DFT results

bare Mo(110), adsorbed product of the step NMe2* → MeN=CH2* + H* (earlier: NMe2 is adsorbed alone), coverage 0.89 per nm²; r2SCAN on r2SCAN+rVV10 geometries (remark: the product may have lower forms); work function of the adsorbate-covered surface 4.10 eV
Ru(0001) surface with a 1/4 ML p(2×2) oxygen adlayer in hcp hollow sites, intact adsorbed HfCp2Cl2, coverage = 0.99/nm2; r2SCAN on r2SCAN+rVV10 geometries; work function of the adsorbate-covered surface 3.83 eV